{"compound": "Cs3Ag2O4", "space_group": "Cmcm", "method": "r2SCAN", "O-site Vzz [×10²¹ V/m²]": -10.6, "oxygen electric field gradient (EFG) asymmetry parameter": 0.77, "absolute value of eQV_zz/h at the oxygen nucleus [MHz]": 6.54, "highest ν_NQR(O) [MHz]": 1.80}
{"compound": "CsTlCdF6", "space_group": "Imma", "method": "r2SCAN", "Cs-site Vzz [×10²¹ V/m²]": -2.44, "cesium electric field gradient (EFG) asymmetry parameter": 0.45, "absolute value of eQV_zz/h at the cesium nucleus [MHz]": 0.203, "highest ν_NQR(Cs) [MHz]": 0.043, "Tl-site Vzz [×10²¹ V/m²]": 12.9, "thallium electric field gradient (EFG) asymmetry parameter": 0.78}
{"compound": "Li2AgPO4", "space_group": "I-42m", "method": "r2SCAN", "Li-site Vzz [×10²¹ V/m²]": 0.126, "lithium electric field gradient (EFG) asymmetry parameter": 0.00, "absolute value of eQV_zz/h at the lithium nucleus [MHz]": 0.122, "highest ν_NQR(Li) [MHz]": 0.061, "Ag-site Vzz [×10²¹ V/m²]": 8.72, "silver electric field gradient (EFG) asymmetry parameter": 0.00}
{"compound": "Mg6PtAu12", "space_group": "R-3", "method": "r2SCAN", "Mg-site Vzz [×10²¹ V/m²]": 1.16, "magnesium electric field gradient (EFG) asymmetry parameter": 0.28, "absolute value of eQV_zz/h at the magnesium nucleus [MHz]": 5.58, "highest ν_NQR(Mg) [MHz]": 1.65}